Simulation summary

Calculations on carbon at an interstitial site (Cᵢ) in ZrN (Fm-3m) (most stable site, C takes a site of N and pushes that atom out, C next to 1 N, host N displaced off the lattice sites) with r²SCAN (remark: rough, from a coarse k-mesh) yield a relaxation volume ΔV_rel of 11.4 Å3.